Computed values

formula	space group	system	theory	theoretical largest gap near E_F [eV]	theoretical gap between the highest occupied and lowest unoccupied levels [eV]
BaCuAs	P213, cubic	Ca incorporated on the Ba sublattice, sublattice concentration 1/16	hybrid DFT (HSE06)	1.268	1.268